When a surface Zr atom (bonded to 6 O, and to O of the adsorbate; 1.4 Å below the adsorbate-free surface's top heavy atom) beside reacted SiMe3(OMe) (split into C3H9Si (on O) and CH3O (on Zr)) on bare monoclinic ZrO2(-111) (coverage 0.75 per nm²) is calculated with PBEsol ΔSCF on r²SCAN+rVV10 geometries (remark: its lab check passed, but had no case like this; other products may be lower; less sure for a transition metal in a compound), the Zr 3d5/2 BE shift from the substrate signal is 0.01 eV.